Compound  System  Functional  Remark  Harm. freq. [cm^-1]
Q³ α-cristobalite SiO2(101) surface (4.9 SiOH nm⁻²)  band of the torsion of OH bonded to Si (one mode per cell) at the reacting site before the step Hf-O-H* + TiCl4 → Hf-O-TiCl3* + HCl (earlier: HfCl4 binds at O-H and loses Cl as HCl, then H2O replaces the grafted group's Cl with OH, releasing HCl (three times)), in-plane cell area of 1.6 nm²  rev-vdW-DF2  such values missed their lab check in r2SCAN+rVV10  799